First-principles data

Fe4ZnAl5 in Pmmm, No. 47 | DFT (r2SCAN) | volume: 12.9 Å^3/atom
TlCr3V2S8 in Cm, No. 8 | DFT (r2SCAN) | volume: 18.5 Å^3/atom
Lu5As2O10Cl in C2/m | DFT (r2SCAN) | volume: 13.7 Å^3/atom
Y3NbPd12 in P4/mmm, No. 123 | DFT (r2SCAN) | volume: 16.6 Å^3/atom